First-principles data

formula	system	method	remark	Gibbs energy of the reactant complex relative to the separated reactants (25 °C) [kJ/mol]	Gibbs energy of the first intermediate relative to the separated reactants (adduct, 25 °C) [kJ/mol]	Gibbs energy of the second intermediate relative to the separated reactants (adduct, 25 °C) [kJ/mol]	Gibbs energy of the product complex relative to the separated reactants (25 °C) [kJ/mol]
the aqueous cleavage of the B-O bond of BF2-OSi(OH)3 (a cluster model of borosilicate glass) by HF with HCl	3 further explicit waters, etchant at 1 mol/L, its parts already together, associative path	PBE0-D3(BJ)/SMD//B3LYP-D4	this method missed its lab check	16.2	-31.1	-21.8	-29.3